Formula & Case & Method & Remark & Result \\
\hline
bare W(110) & ordered monolayer of the alcohol C4H10O (R-OH → RO* + ½ H2, R = butyl), 4.72 molecules per nm², 1 per cell & optB88-vdW on rev-vdW-DF2 geometries & not checked against measurements & SAM formation energy per molecule vs the unfunctionalized surface and gas-phase precursor (negative if exothermic) -1.86 eV \\
clean Au(111) & ordered monolayer of the thiol C6HF5S (R-SH → RS* + ½ H2, R = pentafluorophenyl), 2.75 molecules per nm², 1 per cell & optB88-vdW on rev-vdW-DF2 geometries & not checked against measurements; without the metal adatoms that real thiolates bind; without the herringbone reconstruction & SAM formation energy per molecule vs the unfunctionalized surface and gas-phase precursor (negative if exothermic) -0.89 eV \\
4H-SiC(0001), with one OH on each top Si atom & ordered monolayer of the silanetriol C18H40O3Si (O-H* + R-Si(OH)3 → O-Si(OH)2R* + H2O, R = octadecyl), 3.49 molecules per nm², 2 per cell & BEEF-vdW on rev-vdW-DF2 geometries & not checked against measurements; on the hexagonally stacked one of this polytype's two terraces; the silanes aren't cross-linked; a proton has passed between the heads, so the equation gives their average form & SAM formation energy per molecule vs the unfunctionalized surface and gas-phase precursor (negative if exothermic) -1.07 eV \\
clean anatase TiO2(101) surface & ordered monolayer of the phosphonic acid C4H11O3P (R-PO(OH)2 → RPO3H* + H*, R = butyl, H* on a surface anion), 2.58 molecules per nm², 1 per cell & rev-vdW-DF2 & not checked against measurements & SAM formation energy per molecule vs the unfunctionalized surface and gas-phase precursor (negative if exothermic) -2.51 eV; reaction energy per unit area relative to the uncoated surface and gas-phase molecules (negative = favorable) -6.5 eV/nm² \\
clean Cu2O(111) surface & ordered monolayer of the thiol C6HF5S (R-SH → RS* + H*, R = pentafluorophenyl, H* on a surface anion), 3.23 molecules per nm², 2 per cell & rev-vdW-DF2 & not checked against measurements; a non-stoichiometric surface may be more stable; the molecules pull a cation off the surface, and may etch it & SAM formation energy per molecule vs the unfunctionalized surface and gas-phase precursor (negative if exothermic) -2.15 eV; reaction energy per unit area relative to the uncoated surface and gas-phase molecules (negative = favorable) -6.9 eV/nm² \\
clean Ru(0001) & ordered monolayer of the phosphonic acid C4H11O3P (R-PO(OH)2 → RPO3* + H2, R = butyl), 3.17 molecules per nm², 1 per cell & rev-vdW-DF2 & not checked against measurements & SAM formation energy per molecule vs the unfunctionalized surface and gas-phase precursor (negative if exothermic) -2.18 eV; reaction energy per unit area relative to the uncoated surface and gas-phase molecules (negative = favorable) -6.9 eV/nm²; work function of the surface without the monolayer 5.38 eV \\
clean Mo(110) & ordered monolayer of the alkyne C8H6 (R-C≡CH → RCC* + ½ H2, R = phenyl), 3.58 molecules per nm², 1 per cell & BEEF-vdW on rev-vdW-DF2 geometries & not checked against measurements & SAM formation energy per molecule vs the unfunctionalized surface and gas-phase precursor (negative if exothermic) -3.19 eV; work function of the surface without the monolayer 4.79 eV \\
(0001) surface of β-Si3N4 with OH and NH coverages of 6.0 and 6.0 nm⁻² & ordered monolayer of the silanetriol C11H26O4Si (O-H* + R-Si(OH)3 → O-Si(OH)2R* + H2O, R = 11-hydroxyundecyl), 2 molecules per nm², 1 per cell & r²SCAN+rVV10 on rev-vdW-DF2 geometries & not checked against measurements; the silanes aren't cross-linked & SAM formation energy per molecule vs the unfunctionalized surface and gas-phase precursor (negative if exothermic) -1.57 eV \\